Computed values

polar o-phase (Pca21) ZrO2 (001) film with 6 layers of metal ions and vacuum on both sides, 1 by 2 cell, polar axis c, positive face takes up 2 OH⁻ and negative face an equal number of H⁺ per 53 Å² cell
functional: r2SCAN+rVV10
remark: not checked against measurements
surface energy (mean of both faces, relative to the crystal and free H2O at 0 K): 1.33 J/m2
energy relative to the bulk monoclinic (P21/c) phase and free H2O at 0 K: 403.5 meV per cation
energy of the crystal that it was cut from relative to the bulk monoclinic (P21/c) phase: 34.8 meV per cation

a free-standing (101) film of 8 cation layers cut from polar orthorhombic (Pca21) HfO2, polar axis c, with 1 × (F⁻ added on the positive face and O replaced by F on the negative face) per 36 Å² cell
functional: HSE06 on r2SCAN+rVV10 geometries
remark: not checked against measurements
surface energy (mean of both faces, relative to the crystal and free HF and H2O at 0 K): 1.02 J/m2
energy relative to the bulk monoclinic (P21/c) phase and free HF and H2O at 0 K: 363.4 meV per cation
energy of the crystal that it was cut from relative to the bulk monoclinic (P21/c) phase: 72.4 meV per cation
energy change from the bare film (per pair of charges put on the faces, taking up HF and giving off H2O, negative if favorable): -4.083 eV
vacuum level at the polarization's positive face minus that at its negative face: -0.58 eV
change in ionisation energy from the bare film (from the bulk band edge, mean of both faces): 0.63 eV

free-standing (101) slab of nonpolar orthorhombic (Pbcn) Hf0.5Zr0.5O2 with 8 cation layers, pristine surface, alternating planes of hafnium and zirconium, indexed using lattice parameters 4.9, 5.7 and 5.2 Å
functional: PBEsol on r2SCAN+rVV10 geometries
remark: not checked against measurements; it may have no barrier to the lower form; only metastable
surface energy (mean of both faces): 1.47 J/m2
energy relative to the bulk monoclinic (P21/c) phase: 614.0 meV per cation
magnitude of the difference between its faces' vacuum levels: 0.85 eV